Calculated properties

## SrSbSe2F [No. 129]
rev-vdW-DF2 results
volumetric mass density: 5.30 g/cc
ΔE vs. competing phases: 4 meV per atom
DOS at E_F: 0.01 per eV per atom

## Sn2MgO3 [No. 63]
r2SCAN+rVV10 results
volumetric mass density: 5.38 g/cc
ΔE vs. competing phases: 126 meV per atom
cohesion energy: 4.74 eV atom⁻¹

## LiCoN [Pnma]
DFT (r2SCAN) results
volumetric mass density: 4.39 g/cc
ΔE vs. competing phases: 14 meV per atom
cohesion energy: 3.95 eV atom⁻¹

## ZnRu3Nb2 [No. 65]
DFT (r2SCAN) results
volumetric mass density: 10.25 g/cc
ΔE vs. competing phases: 3 meV per atom
cohesion energy: 5.89 eV atom⁻¹
DOS at E_F: 0.23 per eV per atom

## ordered Sn0.25Ge0.75O2 [No. 154]
DFT (r2SCAN) results
volumetric mass density: 4.47 g/cc
ΔE vs. competing phases: 145 meV per atom
cohesion energy: 4.82 eV atom⁻¹

## Ga2Zn15Y2 [No. 166]
DFT (r2SCAN) results
volumetric mass density: 7.24 g/cc
ΔE vs. competing phases: 11 meV per atom
cohesion energy: 2.17 eV atom⁻¹
DOS at E_F: 0.21 per eV per atom

## Er4NaGe4 [No. 62]
DFT (r2SCAN) results
volumetric mass density: 8.08 g/cc
ΔE vs. competing phases: 3 meV per atom
DOS at E_F: 0.38 per eV per atom

## CuAg2GeO4 [No. 12]
r2SCAN+U results
volumetric mass density: 7.11 g/cc
ΔE vs. competing phases: -32 meV per atom

## beta-GaO2H [No. 31]
DFT (r2SCAN) results
volumetric mass density: 5.39 g/cc
ΔE vs. competing phases: 14 meV per atom
cohesion energy: 4.39 eV atom⁻¹
expt.: GaO2H (orthorhombic, Pnma): density 5.23 g/cm³ (298 K)

## CrTiSi4 [No. 3]
DFT (r2SCAN) results
volumetric mass density: 4.58 g/cc
ΔE vs. competing phases: 71 meV per atom
cohesion energy: 4.81 eV atom⁻¹
DOS at E_F: 0.33 per eV per atom

## LiInTeS [I212121]
r2SCAN+rVV10 results
volumetric mass density: 4.31 g/cc
ΔE vs. competing phases: 26 meV per atom
cohesion energy: 3.37 eV atom⁻¹

## AlCo3Fe2 [No. 65]
DFT (r2SCAN) results
volumetric mass density: 7.64 g/cc
ΔE vs. competing phases: 16 meV per atom
cohesion energy: 4.84 eV atom⁻¹
DOS at E_F: 0.17 per eV per atom

## NbTe3 [P21/m]
r2SCAN+rVV10 results
volumetric mass density: 7.22 g/cc
ΔE vs. competing phases: 57 meV per atom
cohesion energy: 3.96 eV atom⁻¹
DOS at E_F: 0.35 per eV per atom

## CuV12Ge3 [No. 47]
DFT (r2SCAN) results
volumetric mass density: 6.97 g/cc
ΔE vs. competing phases: 22 meV per atom
cohesion energy: 4.75 eV atom⁻¹
DOS at E_F: 1.07 per eV per atom

## WSrN3 [No. 14]
DFT (r2SCAN) results
volumetric mass density: 7.00 g/cc
ΔE vs. competing phases: 85 meV per atom
cohesion energy: 5.62 eV atom⁻¹

## Ruddlesden-Popper Fe2Sr3O6
r2SCAN+U results
volumetric mass density: 5.14 g/cc
ΔE vs. competing phases: -19 meV per atom

## Ti3Cu2 [I4/mmm]
DFT (r2SCAN) results
volumetric mass density: 6.04 g/cc
ΔE vs. competing phases: 36 meV per atom
cohesion energy: 4.46 eV atom⁻¹
DOS at E_F: 0.74 per eV per atom

## Hf2GeAs3 [No. 115]
DFT (r2SCAN) results
volumetric mass density: 9.74 g/cc
ΔE vs. competing phases: 20 meV per atom
cohesion energy: 4.99 eV atom⁻¹
DOS at E_F: 0.31 per eV per atom

## Au3PTe2S2 [No. 31], non-spin-polarized
DFT (r2SCAN) results
volumetric mass density: 7.33 g/cc
cohesion energy: 2.98 eV atom⁻¹

## Sn12Pt4Rb [No. 204]
DFT (r2SCAN) results
volumetric mass density: 8.82 g/cc
ΔE vs. competing phases: 28 meV per atom
cohesion energy: 4.02 eV atom⁻¹
DOS at E_F: 0.41 per eV per atom

## Al14Sr12O33 [No. 82]
r2SCAN+rVV10 results
volumetric mass density: 3.51 g/cc
ΔE vs. competing phases: 27 meV per atom
cohesion energy: 6.17 eV atom⁻¹

## Y2SnSe [R-3m]
DFT (r2SCAN) results
volumetric mass density: 5.69 g/cc
ΔE vs. competing phases: 33 meV per atom
cohesion energy: 4.95 eV atom⁻¹
DOS at E_F: 0.23 per eV per atom

## SrSn3S4 [R3m]
DFT (r2SCAN) results
volumetric mass density: 4.33 g/cc
ΔE vs. competing phases: 35 meV per atom
cohesion energy: 3.88 eV atom⁻¹

## Mn2MgO4 [No. 141]
DFT (r2SCAN) results
volumetric mass density: 4.33 g/cc
ΔE vs. competing phases: -4 meV per atom
cohesion energy: 5.15 eV atom⁻¹